First-principles data

K<sub>2</sub>SiCl<sub>6</sub> (space group Fm-3m, cubic)
functional: hybrid DFT (HSE06)
calculated band gap: 4.6 eV